Calculated properties

* amorphous form of InGaZnO₄, O atom (bonded to 2 In and 2 Ga; 3.27 Å from the defect) at an O vacancy (charge 0; the missing O was bonded to 1 In, 1 Ga and 2 Zn; nearest metals Ga at 1.5 Å, Zn at 1.7 Å, In at 2.3 Å, Zn at 2.6 Å and Zn at 3.3 Å): r2SCAN meta-GGA (remark: not checked against measurements; a learned potential made the glass; with the core hole its sign may differ) initial-state O 1s binding energy relative to the average for oxygen in the defect-free film 0.02 eV, initial-state chemical shift of the O 1s XPS binding energy from the same atom's defect-free value 0.12 eV